First-principles data

La2GaAlO6 in P4/mbm
functional: MACE-MPA-0 (machine-learned potential)
highest phonon frequency at q = 0 for the cell used in the calculation: 699.4 cm⁻¹
ΔE relative to the I4/m configuration: 2.684 meV per atom

LaBiAl2O6 in P42/mcm, no. 132
functional: SevenNet-l3i5+D3(BJ) (machine-learned potential)
highest phonon frequency at q = 0 for the cell used in the calculation: 747.0 cm⁻¹
ΔE relative to the I-42m configuration: 2.521 meV per atom

In2MnTiTe4 in I-42m, no. 121
functional: PET-OMat-S (machine-learned potential)
highest phonon frequency at q = 0 for the cell used in the calculation: 273.3 cm⁻¹

Na3RbF4 in Pm-3m, no. 221
functional: GGA-PBE
highest phonon frequency at q = 0 for the cell used in the calculation: 384.9 cm⁻¹
ΔE relative to the Cmmm configuration: 59.50 meV per atom

ZnO, sheet
functional: CHGNet 0.3.0 (machine-learned potential)
highest phonon frequency at q = 0 for the cell used in the calculation: 534.6 cm⁻¹

Pb4SSe3 in I4/mmm, no. 139
functional: GFN1-xTB (tight binding)
highest phonon frequency at q = 0 for the cell used in the calculation: 240.9 cm⁻¹
ΔE relative to the P4/mmm configuration: 1.274 meV per atom

silver tantalate in R-3c, no. 167
functional: GGA-PBEsol
highest phonon frequency at q = 0 for the cell used in the calculation: 901.0 cm⁻¹

sinoite (disilicon dinitride oxide)
functional: GGA-PBE
highest phonon frequency at q = 0 for the cell used in the calculation: 1041 cm⁻¹